DFT results

* Ga4PAsSb2 (R3m), at 6 GPa: DFT-PBEsol average volume per atom 23 A^3/atom
* TiNb5 (Cmmm), at 7.5 GPa: DFT-PBEsol lowest ω_opt(Γ) (< 0 if imaginary) 114.8 cm-1
* Hf4C3O (Cmmm): DFT-PBEsol average volume per atom 12 A^3/atom
* Fe4Ag5 (I4/mmm): DFT-PBEsol (remark: without LO-TO splitting) highest-frequency Γ mode without LO–TO splitting 270 cm-1